orthorhombic CaI₂ (calcium iodide) (Pnnm) by GGA-PBEsol => bulk modulus 19 GPa
WMo (Cmme), +1.6% biaxial strain in the (001) plane, other dimensions held by EAM (force field) => elastic strain energy 16.13 meV per atom, average in-plane normal stress (+ tensile, − compressive) 9.806 GPa
tetragonal Sc₂YLaO₆ (P4/mmm) by r²SCAN => V/N 13 Å3/atom
trigonal GaInCu₂O₄ (P3̄m1) by MACE-MPA-0 (machine-learned potential) => Hill-averaged shear modulus G_H 43.81 GPa, isotropic Young's modulus in the Voigt–Reuss–Hill (VRH) scheme 118.1 GPa, stiffness matrix element C11 176.9 GPa, stiffness matrix element C12 83.60 GPa, stiffness matrix element C13 87.22 GPa, stiffness matrix element C33 336.9 GPa
tetragonal MgNb₂O₆ (magnesium niobate) (P4̄2₁m) by GGA-PBE => crystallographic density D_x 4.788 g cm⁻³, mean distance to the closest neighbouring atom 1.935 Å, lattice parameter along the a axis 4.759 Å, lattice parameter c 9.375 Å [experiment: MgNb2O6 (columbite, Pbcn): density 5.04 g/cm³]
Mo2SSe3 (P-3m1) by r2SCAN+D3(BJ) => formation energy per atom -0.8 eV/atom
In7AlN6Sb2 (Pm) by GGA-PBEsol => computed VBM–CBM gap 0.0 eV
InNbO2 (R-3m), on the lattice of ErNbO2 by GGA-PBEsol => mean distance to the closest neighbouring atom 2.165 Å, ⟨d_NN⟩ (In site, 6-fold coordination) 2.623 Å